Calculated properties

According to DD-r2SCANH, Rh_Si in sinoite (Si2N2O) (sublattice concentration 1/12) has a calculated gap between filled and empty levels of 3.707 eV, a net spin moment of the cell of 1 μB and a largest spin moment on one atom of 0.613 μB.
At the r2SCAN+rVV10 level, SnSi2Ge3 in P-4m2, tetragonal shows a calculated gap between filled and empty levels of 0.176 eV.
According to AM05, In5GaAs2Sb4 in Cm, monoclinic has a calculated gap between filled and empty levels of 0.000 eV.
According to HSE06 hybrid DFT, Ge_P in Zn2MnPN4 in Fmm2, orthorhombic (sublattice concentration 1/4) has a calculated gap between filled and empty levels of 0.000 eV.
According to SCAN, Va_Si (q = 0) (site 1 of 7) in Sn2Ge3Si7 in Pm, monoclinic (supercell of 24 atoms) has a calculated gap between filled and empty levels of 0.000 eV.
At the DFT-LDA level, Br_S in Cu2InAlSSe3 in P1, triclinic (sublattice concentration 1/4) shows a calculated gap between filled and empty levels of 0.000 eV.
According to HSE06 hybrid DFT, Au_Sn in 2H-SnS2 in P-3m1, trigonal (sublattice concentration 1/9) has a calculated gap between filled and empty levels of 0.000 eV.
According to HSE06 hybrid DFT, Ta3Nb5P8 in P1 has a calculated gap between filled and empty levels of 0.037 eV.